Computed values

HSE06 (relaxed in HSE06) gives F interstitial in amorphous InGaZnO₄ (cooling rate 270 K/ps) (site-averaged) (remark: a learned potential made the glass; not checked against measurements; a lower hop is often missed; one hop doesn't show how mobile it is) a lowest barrier to a single site-to-site hop of F, q = -1 of 0.95 eV.
DD-PBE0 predicts that an O vacancy in amorphous Sn-Zn oxide (Sn:Zn = 1:1) (mean over sites) (remark: a learned potential made the glass; not checked against measurements) has a minimum activation energy for a single vacancy jump, charge state +2 of 0.55 eV.
HSE06 gives V_O defect in amorphous In-Sn oxide, In/Sn = 5/1 (averaged over 4 sites with 2 In and 1 Sn around the O site) (remark: a learned potential made the glass; not checked against measurements) a minimum activation energy for a single vacancy jump, charge state +2 of 0.93 eV.
HISS predicts that F at an interstitial site in amorphous In-Ga oxide (In:Ga = 1:2 at. ratio) (site-averaged) (remark: a learned potential made the glass; not checked against measurements; a lower hop is often missed; one hop doesn't show how mobile it is) has a lowest barrier to a single site-to-site hop of F, q = -1 of 1.16 eV.
DD-PBE0 gives an interstitial N₂ molecule in a-InGaZnO of composition In:Ga:Zn = 5:1:3 (mean over sites next to voids) (remark: a learned potential made the glass; not checked against measurements; a lower hop is often missed; one hop doesn't show how mobile it is) a minimum activation energy for a single N₂ diffusion jump in the 0 charge state of 1.40 eV.
HISS predicts that chlorine incorporated in place of oxygen in the amorphous In₂O₃ network (site-averaged) (remark: a learned potential made the glass; not checked against measurements; a lower hop is often missed; one hop doesn't show how mobile it is) has a lowest barrier to a single site-to-site hop of Cl, q = +1 of 1.23 eV.
HSE06 predicts that the F-for-O substitution in amorphous In-Ga oxide with 1 In to every 1 Ga (mean over 3 sites with 2 In + 1 Ga around the defect's anion) (remark: a learned potential made the glass; not checked against measurements; a lower hop is often missed; one hop doesn't show how mobile it is) has a lowest barrier to a single site-to-site hop of F, q = +1 of 0.91 eV.
DD-PBE0 predicts that O at an interstitial site in amorphous Ga-Zn oxide (Ga:Zn = 1:2 at. ratio) (site-averaged) (remark: a learned potential made the glass; not checked against measurements; it may sooner change its charge at most sites; a lower hop is often missed) has a lowest single-hop barrier (charge 0, the O-O bond passes to another pair of O) of 1.63 eV.
HSE06 predicts that interstitial H in amorphous In-Zn oxide (In:Zn = 1:1) (mean over 7 sites with 1 In + 1 Zn around the site) (remark: a learned potential made the glass; not checked against measurements; in r2SCAN it would probably ionise first at some sites; a larger cell would probably lower r2SCAN's barrier at some sites) has an Ea,min of a single metal-to-metal H hop, q = -1 of 1.03 eV.
DD-PBE0 predicts that H interstitial in amorphous In-Ga-Sn-O (In:Ga:Sn = 1:1:1) (site-averaged) (remark: a learned potential made the glass; not checked against measurements) has a minimum one-hop energy barrier, proton to another O atom, q = +1 of 0.82 eV.
HSE06 (relaxed in HSE06) predicts that V_OH defect (one H inside an O vacancy) in a-In-Sn-Zn-O with In:Sn:Zn = 1:1:1 (site-averaged) (remark: a learned potential made the glass; not checked against measurements; in r2SCAN it would probably ionise first at some sites) has a minimum one-step migration barrier of H from a metal cation to a lattice oxygen, giving OH, in the +1 charge state of 1.20 eV and an Ea,min of a single metal-to-metal H hop, q = +1 of 2.03 eV.
HSE06 gives an interstitial O₂ molecule in a-InGaZnO of composition In:Ga:Zn = 1:2:1 (mean over sites next to voids) (remark: a learned potential made the glass; not checked against measurements; it may sooner change its charge at most sites; a lower hop is often missed; one hop doesn't show how mobile it is; the sites that gave a value needn't be typical) a minimum activation energy for a single O₂ diffusion jump in the 0 charge state of 2.17 eV.
r2SCAN predicts that O at an interstitial site in amorphous Ga-Zn oxide (Ga:Zn = 1:1 at. ratio) (site-averaged) (remark: a learned potential made the glass; not checked against measurements; a lower hop is often missed) has a lowest single-hop barrier (charge -2, the spare oxide ion moves on) of 0.81 eV.
HSE06 predicts that interstitial H in amorphous In-Mg-Zn oxide (In:Mg:Zn = 3:1:2) (mean over 3 sites with 2 In around the site) (remark: a learned potential made the glass; not checked against measurements; in r2SCAN it would probably ionise first at some sites) has an Ea,min of a single metal-to-metal H hop, q = -1 of 0.92 eV.
r2SCAN gives Cl interstitial in amorphous In-Ga-Zn-O (In:Ga:Zn = 4:2:3) (site-averaged) (remark: a learned potential made the glass; not checked against measurements; a lower hop is often missed; one hop doesn't show how mobile it is) a lowest barrier to a single site-to-site hop of Cl, q = -1 of 1.12 eV.
DD-PBE0 gives Cl interstitial in amorphous In-Ga-Zn-O (In:Ga:Zn = 1:1:4) (site-averaged) (remark: a learned potential made the glass; not checked against measurements; a lower hop is often missed; one hop doesn't show how mobile it is) a lowest barrier to a single site-to-site hop of Cl, q = -1 of 1.55 eV.